Calculated properties

Calculations on Fe4Pt15Cu [P4/mmm] with DFT (r2SCAN) yield a magnetic moment of 0.00 μB/atom.

Calculations on ordered ZnSn0.5Ge0.5P2 [I-4] with DFT (r2SCAN) yield an electron mass (in the ab plane) of 0.27 m_e and an electron mass (along c) of 0.30 m_e.